Calculated properties

Sn5RhSr in P4/mmm, Sn-119 Moessbauer spectrometry
functional: r²SCAN
average Mössbauer isomer shift (IS) referenced to CaSnO3 or SnO2: 2.38 mm/s

Mg6Sr5Ba in Cmmm
functional: r²SCAN
unscreened free-carrier plasma energy ħω_p: 3.53 eV
smallest principal value of unscreened ħω_p: 3.30 eV
lowest bulk plasmon energy: 8.02 eV
Q_LSP (−ε′/ε″) at 633 nm: 0.26
solar absorptivity of the opaque material: 36 %
visible light transmission (VLT) through a 10 nm film: 36 %

CaRhB in P4/nmm
functional: r2SCAN+rVV10
real permittivity ε′ at 633 nm: -1.9
imaginary relative permittivity (2nk) at 633 nm: 11

NpBr3 in Cmcm
functional: HSE
theoretical minimum direct band gap: 3.06 eV

Ir2VTi3 in P-3m1, Ir-193 Moessbauer spectrometry
functional: r²SCAN
isomer shift at Ir nuclei with respect to a metallic Ir absorber: 1.72 mm/s

In2CrCl4 in I4/mmm
functional: r2SCAN+U+rVV10
electric field gradient (EFG) Vzz at indium nuclei: -1.76 ×10²¹ V/m²
asymmetry parameter of the electric field gradient at In: 0.00
magnitude of the In quadrupole coupling constant: 32.8 MHz
max. NQR freq. (In): 5.47 MHz
electric field gradient (EFG) Vzz at chromium nuclei: 3.78 ×10²¹ V/m²
asymmetry parameter of the electric field gradient at Cr: 0.00

AlInTi4 in C2/m
functional: r²SCAN
Al 3p PDOS per atom integrated over occupied states: 2.5
occupied Al 3p band centre relative to EF: -2.50 eV

Pt9Y2Ge in P4/mmm
functional: r²SCAN
Ge 4p PDOS per atom integrated over occupied states: 2.5
occupied Ge 4p band centre relative to EF: -5.42 eV